Relaxed structures from a DFT study of an O vacancy near the interface of orthorhombic Hf0.5Zr0.5O2(100) on amorphous Al2O3

They can include metastable forms and reference structures, such as a clean host or a free molecule. Learned potentials proposed many of the starting structures, and made any amorphous part.

A periodic cell (Al108Hf50O361Zr50, charge +1, net moment 1 μB), relaxed in HSE06:
569
Lattice="11.3553 11.343 0 -11.2586 11.343 0 0 0 24.4208" pbc="T T T"
O 7.208 15.298 0.043
O -7.675 8.156 0.11
O 3.618 8.168 0.119
O -3.753 8.658 0.102
O 7.512 8.691 0.113
O -6.856 10.81 0.112
O 4.487 10.781 0.099
O 6.288 12.93 0.101
O -5.066 12.952 0.102
O -4.154 15.315 0.06
O -2.666 6.084 0.18
O 1.43 14.733 0.163
O -6.565 15.838 0.23
O 4.782 15.824 0.234
O -2.636 17.461 0.163
O 1.455 3.364 0.271
O -1.243 10.097 0.387
O -1.181 21.399 0.389
O -0.187 6.521 0.517
O -9.522 10.913 0.494
O 1.809 10.991 0.524
O -2.289 13.53 0.491
O 9.096 13.546 0.521
O -0.121 17.777 0.508
Zr -4.898 11.122 0.94
Zr 6.429 11.087 0.938
Zr 4.14 6.367 1.06
Zr -9.316 12.847 1.074
Zr 1.963 12.983 1.133
Zr -2.388 15.601 1.143
Zr 4.207 17.703 1.052
Zr -2.409 4.235 1.169
Zr -0.143 19.63 1.205
Zr -0.218 8.387 1.258
Hf 1.015 5.132 1.355
Hf 1.133 16.395 1.416
Hf -3.743 7.202 1.503
Hf -8.043 9.689 1.459
Hf 3.246 9.724 1.457
Hf -1.395 11.976 1.549
Hf -5.723 14.403 1.475
Hf 5.601 14.367 1.47
Hf -3.7 18.566 1.506
Hf 9.951 11.968 1.561
O 3.832 13.173 1.8
O -7.528 13.263 1.849
O -3.159 10.97 1.963
O 8.178 10.972 1.955
O -0.562 4.014 2.11
O 1.541 8.616 2.079
O -0.61 15.384 2.072
O 1.592 19.934 2.065
O -5.368 6.179 2.24
O 5.934 6.192 2.236
O -1.868 7.928 2.426
O -1.791 19.292 2.414
O 0.478 1.272 2.498
O 2.735 5.48 2.503
O -6.219 10.219 2.462
O 5.081 10.181 2.461
O 0.461 12.484 2.49
O 2.854 16.982 2.519
O 7.365 14.745 2.564
O -3.945 14.765 2.568
O 3.833 7.937 2.737
O -7.446 8 2.736
O 6.102 12.544 2.708
O -5.228 12.577 2.7
O -2.921 5.656 2.795
O 1.676 14.743 2.786
O -2.878 17.028 2.789
O -0.744 10.27 2.858
O -0.674 21.7 2.877
O 0.367 6.442 3.083
O -4.204 8.549 3.1
O 7.114 8.555 3.108
O 2.651 10.949 3.113
O -8.663 10.977 3.063
O 0.435 17.755 3.089
O -1.864 13.118 3.215
O 9.447 13.112 3.218
O -6.354 15.317 3.234
O 4.941 15.291 3.214
Zr -2.521 9.666 3.705
Zr 8.817 9.669 3.703
Zr -6.917 11.981 3.723
Zr 4.393 11.97 3.726
Zr 2.08 7.434 3.803
Zr -0.11 14.24 3.78
Zr 2.162 18.767 3.789
Zr -0.218 2.899 3.859
Zr -4.712 5.128 3.866
Zr -4.645 16.485 3.863
Hf -1.432 6.398 4.085
Hf -5.972 8.648 4.091
Hf 5.328 8.637 4.082
Hf -10.476 10.906 4.115
Hf 0.804 10.91 4.099
Hf -3.704 13.197 4.079
Hf 7.605 13.18 4.083
Hf 3.131 15.425 4.114
Hf -1.363 17.72 4.077
Hf 3.114 4.099 4.156
O -3.582 11.129 4.626
O 7.747 11.116 4.634
O -8.12 13.387 4.576
O 3.249 13.366 4.628
O 1.026 20.222 4.648
O -1.315 4.373 4.674
O -5.846 6.616 4.706
O 5.452 6.607 4.709
O 0.964 8.873 4.656
O -1.234 15.691 4.667
O 0.161 1.275 5.142
O 2.429 5.839 5.122
O -2.087 8.122 5.094
O -6.611 10.395 5.105
O 4.701 10.388 5.109
O 0.204 12.636 5.124
O 2.474 17.17 5.119
O -2.029 19.455 5.082
O -4.322 14.891 5.191
O 6.996 14.879 5.188
O 1.307 3.564 5.369
O -3.212 5.847 5.383
O -7.737 8.123 5.385
O 3.565 8.13 5.385
O -0.917 10.381 5.437
O 5.872 12.636 5.38
O -5.461 12.651 5.367
O 1.378 14.893 5.409
O -3.145 17.181 5.378
O -0.861 21.712 5.446
O -0.157 6.595 5.797
O -4.674 8.871 5.798
O 6.625 8.856 5.795
O -9.177 11.111 5.819
O 2.103 11.101 5.822
O -2.415 13.383 5.821
O 8.923 13.391 5.816
O -6.934 15.636 5.839
O 4.408 15.645 5.838
O -0.107 17.931 5.801
Zr -2.569 4.098 6.426
Zr 4.232 6.387 6.418
Zr -0.299 8.648 6.414
Zr -4.796 10.908 6.389
Zr 6.513 10.893 6.393
Zr -9.307 13.14 6.41
Zr 2.006 13.134 6.409
Zr -2.503 15.434 6.417
Zr 4.284 17.707 6.41
Zr -0.243 19.977 6.409
Hf 0.962 5.158 6.728
Hf -3.545 7.432 6.723
Hf -8.039 9.697 6.747
Hf 3.261 9.706 6.743
Hf -1.279 11.968 6.727
Hf 10.028 11.957 6.733
Hf 1.02 16.49 6.725
Hf -3.489 18.77 6.714
Hf -5.752 14.22 6.757
Hf 5.544 14.216 6.752
O -0.722 4 7.297
O -5.225 6.275 7.263
O 6.083 6.268 7.253
O 1.535 8.605 7.303
O -2.994 10.837 7.312
O 8.315 10.834 7.316
O -7.477 13.073 7.287
O 3.834 13.07 7.306
O -0.673 15.342 7.304
O 1.587 19.953 7.304
O 0.463 1.119 7.726
O 2.733 5.68 7.702
O 0.508 12.463 7.727
O 2.785 17.019 7.705
O -1.776 7.959 7.762
O -6.252 10.215 7.788
O 5.052 10.211 7.792
O -3.987 14.763 7.761
O 7.312 14.76 7.762
O -1.727 19.303 7.758
O 1.616 3.401 8.04
O -2.856 5.679 7.992
O -7.405 7.964 8.007
O 3.902 7.963 8.002
O -0.663 10.213 8.036
O -5.118 12.509 8.035
O 6.193 12.5 8.047
O -2.804 17.025 7.986
O -0.613 21.555 8.043
O 1.664 14.742 8.058
O 0.386 6.304 8.444
O 7.175 8.527 8.446
O 0.438 17.65 8.444
O -4.132 8.53 8.452
O -8.608 10.823 8.493
O 2.696 10.821 8.495
O -1.846 13.123 8.478
O 9.461 13.124 8.48
O -6.351 15.337 8.48
O 4.956 15.334 8.488
Zr -0.192 2.867 9.048
Zr -4.676 5.16 9.021
Zr 2.128 7.389 9.012
Zr -4.62 16.507 9.015
Zr 2.179 18.728 9.013
Zr -2.457 9.717 9.088
Zr 8.851 9.714 9.09
Zr -6.865 11.924 9.051
Zr 4.444 11.925 9.055
Zr -0.141 14.21 9.052
Hf -10.471 10.813 9.303
Hf 0.833 10.817 9.301
Hf 3.109 4.005 9.368
Hf -1.415 6.393 9.361
Hf -5.913 8.576 9.413
Hf 5.396 8.578 9.41
Hf -3.641 13.196 9.425
Hf 7.663 13.193 9.428
Hf 3.158 15.345 9.375
Hf -1.363 17.736 9.356
O -5.916 6.539 9.835
O 5.39 6.54 9.828
O 0.946 8.813 9.924
O -8.049 13.315 9.938
O 3.259 13.313 9.947
O 1.001 20.156 9.927
O -1.221 4.369 9.997
O -3.582 11.175 9.978
O 7.731 11.174 9.983
O -1.172 15.714 9.997
O 2.464 5.737 10.234
O 2.513 17.079 10.239
O 0.212 1.197 10.289
O 0.261 12.54 10.294
O -4.216 14.94 10.337
O 7.088 14.936 10.347
O -1.997 8.12 10.417
O -1.946 19.462 10.414
O -6.553 10.337 10.503
O 4.755 10.335 10.508
O -3.18 17.232 10.544
O -3.227 5.886 10.55
O -0.988 10.437 10.634
O 10.323 10.436 10.639
O 1.319 3.485 10.714
O -7.766 8.062 10.668
O 3.537 8.063 10.662
O -5.511 12.695 10.721
O 5.8 12.692 10.726
O 1.369 14.826 10.724
O -4.513 8.9 11.006
O 6.797 8.902 11.001
O -0.175 6.615 11.176
O -9.184 10.93 11.192
O 2.121 10.928 11.191
O -2.356 13.37 11.159
O 8.951 13.368 11.166
O -6.889 15.579 11.227
O 4.423 15.581 11.23
O -0.124 17.959 11.174
Zr -9.383 12.904 11.528
Zr 1.926 12.902 11.534
Zr 4.106 6.28 11.638
Zr 4.156 17.622 11.643
Zr -2.678 4.161 11.66
Zr -0.24 8.76 11.653
Zr -4.789 10.861 11.706
Zr 6.52 10.862 11.709
Zr -2.631 15.505 11.654
Zr -0.189 20.101 11.655
Hf 0.801 5.054 11.893
Hf 0.851 16.4 11.893
Hf -3.426 7.418 11.969
Hf -3.378 18.762 11.963
Hf -7.915 9.54 12.122
Hf 3.393 9.539 12.119
Hf -1.25 11.958 12.181
Hf 10.057 11.954 12.185
Hf -5.941 14.071 12.236
Hf 5.377 14.076 12.236
O -5.398 6.843 12.343
O 5.905 6.849 12.336
O -0.854 4.126 12.658
O 2.354 5.935 12.726
O -2.865 10.688 12.713
O 8.443 10.682 12.715
O -0.806 15.473 12.654
O 2.406 17.274 12.732
O 1.507 8.541 12.79
O -7.854 13.322 12.771
O 3.462 13.326 12.766
O 1.559 19.883 12.791
O 0.388 1.647 12.924
O 0.434 12.991 12.927
O -4.162 14.722 12.958
O 7.155 14.726 12.972
O -2.988 5.709 13.105
O -1.625 8.09 13.13
O -0.184 10.359 13.112
O -2.947 17.051 13.094
O -1.579 19.429 13.126
O -0.134 21.699 13.115
O -6.101 9.793 13.177
O 5.208 9.793 13.178
O -5.158 12.252 13.216
O 6.155 12.255 13.221
O -7.487 7.705 13.436
O 3.816 7.708 13.429
O -3.915 8.264 13.829
O 7.391 8.253 13.832
O -1.874 1.974 13.909
Al -0.336 2.984 13.95
O 1.363 3.883 13.904
Al -5.673 7.803 13.893
Al 5.627 7.805 13.89
O -8.434 10.439 13.907
O 2.874 10.442 13.903
O -1.833 13.322 13.901
Al -0.295 14.331 13.944
O 1.413 15.219 13.912
Al 2.111 7.163 14.051
Al -2.63 9.513 14.084
Al 8.674 9.506 14.086
O -6.855 15.137 14.146
O 4.461 15.148 14.136
Al 2.161 18.507 14.051
Al 2.876 2.902 14.2
Al 1.203 9.917 14.198
Al 2.937 14.251 14.193
Al 1.251 21.261 14.205
Al -3.345 14.072 14.36
Al 7.975 14.073 14.37
O 0.313 6.377 14.472
O 0.364 17.72 14.466
Al -1.124 7.364 14.742
Al -3.581 17.092 14.742
Al -1.077 18.701 14.738
Al -3.615 5.738 14.757
O -5.368 6.081 14.796
O 5.923 6.083 14.787
Al -4.86 11.669 14.846
Al 6.454 11.675 14.851
Al -7.094 9.942 15.017
Al 4.216 9.95 15.013
Al 4.47 5.174 15.204
Al 4.529 16.52 15.202
O 1.588 8.429 15.291
O 7.78 10.548 15.268
O -3.525 10.552 15.27
O 1.635 19.769 15.292
O -3.198 4.137 15.431
Al 0.966 4.968 15.408
O 2.755 5.818 15.353
O -1.267 9.062 15.401
O -3.173 15.489 15.406
Al 1.012 16.311 15.402
O 2.809 17.158 15.358
O -1.22 20.397 15.397
O -6.028 8.525 15.491
O 5.272 8.528 15.491
O -4.26 13.152 15.495
O 7.058 13.156 15.504
O -0.495 3.865 15.595
O -10.533 10.976 15.647
O 0.782 10.977 15.64
O 2.4 13.445 15.556
O -8.956 13.459 15.562
O -0.459 15.222 15.582
O -2.382 6.611 15.736
O -2.336 17.943 15.73
O -6.246 11.318 15.807
O 5.067 11.322 15.81
O -8.066 9.927 16.537
O 3.243 9.936 16.532
Al 1.723 12.24 16.51
Al -9.627 12.256 16.529
Al -0.284 9.967 16.591
Al -1.897 15.345 16.645
Al -0.246 21.306 16.592
Al -1.921 3.97 16.678
O 4.441 4.896 16.958
Al -5.176 8.148 16.997
Al 6.118 8.149 16.999
Al 2.213 8.639 16.952
Al -3.089 10.306 16.965
Al 8.21 10.301 16.964
O 4.499 16.238 16.954
Al 2.255 19.978 16.955
O 1.166 5.236 17.23
Al -3.929 13.335 17.19
Al 7.384 13.334 17.201
O 1.212 16.571 17.221
O -2.223 2.319 17.32
O -3.443 8.631 17.333
O 7.855 8.625 17.327
O -2.177 13.68 17.257
O -4.648 6.459 17.433
O -1.485 10.91 17.446
O 9.81 10.89 17.448
O -4.614 17.804 17.425
Al 2.92 5.662 17.491
Al -6.974 11.003 17.493
Al 4.347 10.999 17.499
Al 2.967 16.997 17.474
Al -2.74 6.88 17.672
O 0.532 12.732 17.747
Al -2.708 18.222 17.67
O 0.449 1.369 17.787
O 3.093 7.383 17.777
O 0.72 9.17 17.813
O -3.94 11.645 17.764
O 7.344 11.638 17.754
O 3.129 18.716 17.777
O 0.759 20.503 17.813
O -5.96 9.415 17.924
O 5.351 9.423 17.931
O -8.479 11.982 17.857
O 2.844 11.974 17.864
O -4.811 14.571 17.892
O 6.498 14.565 17.917
Al -5.32 16.205 17.91
Al 5.99 16.203 17.915
O -2.298 5.079 17.997
O -2.286 16.421 17.985
Al -1.136 12.562 18.169
O -0.975 7.157 18.268
Al 10.14 12.515 18.273
O -0.935 18.482 18.263
Al 0.214 5.857 18.603
Al 0.259 17.183 18.597
O -6.199 11.647 18.991
O 5.11 11.642 19.016
Al -9.617 12.429 19.189
Al 1.688 12.417 19.177
O 3.105 5.347 19.314
Al 0.047 8.341 19.313
O 3.145 16.675 19.298
Al 0.082 19.668 19.301
O 1.218 7.005 19.49
Al -4.376 11.441 19.471
Al 6.939 11.459 19.467
O 1.252 18.33 19.495
Al -6.321 9.205 19.603
Al 5.005 9.227 19.617
O -3.322 6.805 19.733
O -5.402 16.285 19.678
O 5.902 16.285 19.681
O -3.285 18.148 19.723
O -1.099 2.128 19.82
O 1.677 2.841 19.772
O -0.448 4.743 19.799
Al 3.059 7.252 19.76
O -8.096 9.186 19.835
O 3.227 9.207 19.846
O -1.092 13.418 19.761
O 1.708 14.17 19.755
O -0.422 16.051 19.761
Al 3.095 18.572 19.756
O -6.323 7.47 19.875
O 4.994 7.488 19.871
Al -2.229 16.469 19.948
Al -2.262 5.14 19.965
O -10.776 11.184 20.001
O 0.523 11.178 19.985
O 8.851 11.538 19.982
O -2.537 11.486 20.088
O -1.436 20.24 20.138
O -1.471 8.9 20.15
Al 3.087 15.212 20.245
O -3.192 3.706 20.324
Al 3.05 3.884 20.262
Al -4.999 6.459 20.349
Al 6.302 6.461 20.348
O -6.817 14.178 20.344
O 4.491 14.171 20.332
O -3.145 15.029 20.317
Al 0.095 3.215 20.448
O -4.919 10.008 20.352
O 6.424 10.027 20.364
Al -6.808 12.422 20.438
O -4.479 12.973 20.362
O 6.869 12.97 20.388
Al 0.104 14.516 20.4
O -8.488 11.873 20.512
O 2.8 11.882 20.519
Al 4.475 12.418 20.451
Al -4.992 14.724 20.475
Al 6.318 14.72 20.465
Al -2.687 13.294 20.643
Al -9.253 10.228 20.742
Al -1.074 10.595 20.666
Al 10.249 10.58 20.66
Al 8.655 13.333 20.654
Al 2.052 10.235 20.754
O 0.829 8.937 20.985
O 0.862 20.277 20.969
Al -2.361 19.032 21.142
Al -2.403 7.699 21.151
O -1.994 5.99 21.585
O -1.941 17.326 21.556
O 3.043 7.18 21.802
O 3.078 18.499 21.808
O 2.547 15.62 21.939
O 2.515 4.302 21.962
O -3.571 8.727 22.035
O 7.74 8.703 22.047
O -6.249 11.634 21.962
O 5.039 11.644 21.973
O -4.879 6.263 22.088
Al -4.979 10.282 22.102
Al 6.31 10.304 22.113
O 0.235 14.09 22.116
O -4.846 17.605 22.087
O 0.235 2.788 22.169
O -5.037 14.876 22.291
O 6.27 14.873 22.285
Al 0.259 8.131 22.424
O -8.52 10.074 22.412
O 2.779 10.092 22.43
O -1.017 10.566 22.42
O 10.262 10.554 22.413
O -2.546 13.403 22.413
O 8.797 13.431 22.43
O 0.513 17.673 22.444
Al 0.315 19.426 22.392
O 0.463 6.372 22.455
Al 2.124 5.922 22.631
O -6.01 8.892 22.58
O 5.294 8.899 22.562
Al 2.174 17.227 22.649
Al -7.712 8.532 22.798
Al 3.594 8.552 22.809
O -1.454 7.992 22.899
Al 1.813 14.308 22.91
O -1.396 19.312 22.893
Al 1.808 3.004 22.976
Al -4.709 7.782 23.12
Al 6.582 7.783 23.118
Al -7.615 11.465 23.075
Al 3.68 11.479 23.114
Al -1.251 6.017 23.3
Al -1.208 17.334 23.281
Al -1.101 2.479 23.448
Al -2.468 9.582 23.41
Al 8.837 9.57 23.406
O -3.901 10.859 23.414
O 7.423 10.866 23.392
O -8.539 12.918 23.38
O 2.762 12.937 23.395
Al -1.094 13.81 23.419
Al 7.319 13.846 23.37
Al -3.985 13.853 23.397
Al -5.209 16.333 23.411
Al 6.131 16.329 23.416
O -1.187 4.244 23.84
Al 0.234 10.692 23.819
O -1.24 15.564 23.776
O 0.848 20.25 23.815
Al 0.262 21.984 23.803
O 0.791 8.953 23.852
O -0.148 1.068 24.23
O -0.127 12.446 24.238
O -5.367 6.679 24.346
O 5.902 6.688 24.341
O 2.412 5.848 24.36
O 2.486 17.156 24.376
